Calculations on an ordered monolayer of the thiol C11H25NS (R-SH → RS* + ½ H2, R = 11-aminoundecyl) on bare TiN(100) surface (3.2 molecules per nm², 2 per cell) with r²SCAN+rVV10 on rev-vdW-DF2 geometries (remark: this kind of calculation missed its lab check; such changes were mostly too negative) yield a coating-induced work function change of 0.02 eV.
Calculations on an In atom (bonded to 6 O; 2.62 Å from the defect) at interstitial H (charge +1; as a hydroxyl; nearest metals Ga at 2.5 Å, In at 2.6 Å, In at 2.6 Å, In at 2.9 Å and In at 3.1 Å) in amorphous oxide with a metal composition of In:Ga:Zn = 5:1:3 with HSE06 on r²SCAN geometries (remark: such values missed their lab check, which had only other elements; a learned potential made the glass) yield a C_Q(¹¹⁵In) of -186 MHz.
With harmonic transition-state theory on r²SCAN+rVV10//rev-vdW-DF2, we obtain for CH3CH2OH* → CH3CHOH* + H* on Mo(110) precovered with 2.7 CH2CHCH2/nm² (1.12 nm² cell) (remark: the same calculation in rev-vdW-DF2 missed its lab check on clean surfaces' barriers) a log10 of the forward rate coefficient in s⁻¹ at 200 °C of 7.0, a log10 of the forward rate coefficient in s⁻¹ at 300 °C of 8.0, a log10 of the forward rate coefficient in s⁻¹ at 400 °C of 8.7 and a base-10 logarithm of the per-site reverse rate constant in s⁻¹ at 300 °C and unit coverages of 3.7.
With rev-vdW-DF2, we obtain for the reaction iPr-amd* → CH3CH(CH3)NC(CH3)N* + CH3CHCH3* on Al/Cu-terminated θ-CuAl2(101) (iPr-amd: N,N'-diisopropylacetamidinate) (remark: not checked against measurements) an energy change of the surface reaction, each species adsorbed on its own of -0.43 eV.
With r²SCAN ΔSCF, we obtain for Cl on C's site next to P on C's site in 4H-SiC (P63mc) (4H polytype, charge 0, on the C site with 4 Si at 1.88 to 1.90 Å and the C site with 4 Si at 1.89 Å, atom: Si with 2 C at 1.81 Å, 1 P at 2.10 Å and 2 Si at 2.42 to 2.43 Å, 2.1 Å from the defect) (remark: such values missed their lab check; the frozen core may make Si's shifts 10 to 20% too large) a Si 2p binding energy shift with respect to the corresponding site in the pristine bulk of -1.24 eV, a Si 2p core-level shift with respect to the site-averaged pristine bulk value of -1.22 eV, an initial-state contribution to the Si 2p core-level shift relative to the same site in the perfect crystal of -0.77 eV and a final-state contribution to the Si 2p core-level shift relative to the same site in the perfect crystal of -0.47 eV.
Calculations on the gas-phase reaction HfCp2Cl2 + cyclo[OSiH2OSiH2OSiH2] → Hf(OSiH2OSiH2OSiH2(cyclo[CHCHCHCHCH]))CpCl2 (second reactant: a molecular model of a siloxane ring of three Si; surface modeled: silica) with transition-state theory with Eckart tunneling on ωB97M-V//ωB97X-D3(BJ) (remark: not checked against measurements; another of the model's groups binds in the highest saddle, which may lie too low) yield a log10 of the high-pressure-limit rate constant (cm³ molecule⁻¹ s⁻¹) at 100 °C of -37.8, a log10 of the high-pressure-limit rate constant (cm³ molecule⁻¹ s⁻¹) at 200 °C of -33.2, a log10 of the high-pressure-limit rate constant (cm³ molecule⁻¹ s⁻¹) at 300 °C of -30.2 and a log10 of the high-pressure-limit rate constant (cm³ molecule⁻¹ s⁻¹) at 400 °C of -28.0.
Calculations on a •N≡Si2Ga dangling bond with an added F, near the interface of Si3N4 on polar-face Al0.25Ga0.75N (1.1 Å into the amorphous Si3N4 from interface 1, the metal face, (0001), of Al0.25Ga0.75N against Si3N4) with HSE06 hybrid DFT (remark: one site in one model; the site was built around H, so may be tight; a lower structure may be missing; the passivant also bonds to other atoms; not checked against measurements) yield a F binding energy E_b (free-atom reference, E_F at the Al0.25Ga0.75N VBM, positive = bound) of 0.55 eV.
With HSE06 hybrid DFT, we obtain for a Si dangling bond with O_3 back-bonding and an added F, near the SiO2-on-Si(001) interface of model 2 (2.6 Å into the amorphous SiO2 from interface 1) (remark: one site in one model) a total spin magnetic moment (q = 0) of 0.00 Bohr magnetons, a F–Si bond length, the shortest bond of the F atom, in charge state 0 of 1.573 Å and an IAO charge of the F atom, charge state 0 of -0.54 e.
With ωB97M-V//ωB97X-D3(BJ), we obtain for the protolytic elimination of HF from Hf(OH)F3 + H2O to form Hf(OH)2F2 in the gas phase (remark: this method missed its lab check on transition metals' reaction enthalpies) a Δ_rH(298 K) of 44.7 kJ mol⁻¹, a ΔG of reaction at 100 °C and 1 bar of 43.4 kJ mol⁻¹, a ΔG of reaction at 200 °C and 1 bar of 42.7 kJ mol⁻¹, a ΔG of reaction at 300 °C and 1 bar of 41.8 kJ mol⁻¹ and a ΔG of reaction at 400 °C and 1 bar of 40.8 kJ mol⁻¹.
Calculations on the Ge_Hf defect in ordered Hf0.5Zr0.5O2 (Pc, No. 7) (net spin 0 μB at charge 0 and 1 μB at charge -1) with HSE06 hybrid DFT (remark: one charge is never the lowest (negative U); one vibration describes it poorly; the host also self-traps holes; such values missed their lab check) yield a luminescence band width at 0 K for capture of a hole by the defect with charge -1 of 0.48 eV.
With r²SCAN+rVV10, we obtain for a C atom (bonded to 3 H and N; one of 6 alike) of intact adsorbed SiH(NMe2)3 on fluorinated monoclinic HfO2(-111), with 18.3 F per nm² (coverage 0.76 per nm²) (remark: the surface is metastable, as it has a lower form; a bond of the surface opens) a shortest C–H bond length of 1.09 Å, a C-H bond length (max) of 1.10 Å, a bonded C–N distance of 1.49 Å and a height h above the top non-H atom of the adsorbate-free slab of 2.1 Å.
Calculations on Os diffusing by the vacancy mechanism in TiC (titanium carbide) (Fm-3m, No. 225) (on C's site, paired with a vacancy of C) with r2SCAN meta-GGA (remark: this method missed its lab check; an upper bound) yield a Q at fixed vacancy concentration of 1.21 eV.